Crystal; Space group; System; Functional; Result
TiSi2C3; P3m1, no. 156; (10-10) in-plane biaxial strain of +1%; PET-OMAD-S+D3(BJ) (machine-learned potential); "mean lattice thermal conductivity at 300 K 117.1 W/(m K); lattice thermal conductivity across the c axis at 300 K 147.8 W/(m K); lattice thermal conductivity along the c axis at 300 K 55.76 W/(m K); mean lattice thermal conductivity at 300 K with a single isotope of each element 131.3 W/(m K)"
TaMo5; Cmmm, no. 65; at a pressure of 10 GPa; r2SCAN+D3(BJ)-ATM; volume 15.3 Å³ per atom
CsAlC2O6; R-3, no. 148; -; PBEsol+D3(BJ); formation energy -2.08 eV per atom
Al2BP2As; P3m1; -; DFT (LDA); bulk modulus 98 GPa